DFT results

Crystal, System, Theory, Remark, Oxygen-17 quadrupolar coupling C_Q [MHz]
InGaZnO4 quenched into the amorphous state at 270 K ps⁻¹, "O atom (bonded to 1 In and 3 Zn; 3.68 Å from the defect) at interstitial H (charge +1; as a hydroxyl; nearest metals In at 2.7 Å, Zn at 2.8 Å, In at 2.8 Å, In at 3.1 Å and In at 3.1 Å)", LAK on r2SCAN geometries, such values missed their lab check; a learned potential made the glass; includes a lasting rearrangement of the glass, 1.18